Calculated properties

When Ca4AsPO (I4mm) is calculated with GGA-PBEsol, the isotropically averaged refractive index n(λ → ∞) is 2.804.

We ran vdW-DF-C09 on Al9 Cu1 Mo2 (P312, #149) and found that its density of states within about 0.4 eV of the Fermi energy is 0.476 states/eV per atom.

We ran SCAN+rVV10 on O (Cmcm, #63) (at 1.5 GPa) and found that its calculated band gap is 1.1 eV.

When WV2 (Fd-3m) is calculated with GGA-PBEsol, the polycrystalline Poisson's ratio ν (Hill average) is 0.325, the speed of sound (longitudinal, polycrystalline) is 5.810 km s⁻¹, the transverse elastic wave velocity in the polycrystal is 2.959 km s⁻¹ and the elastic Debye temperature θD is 411.3 K.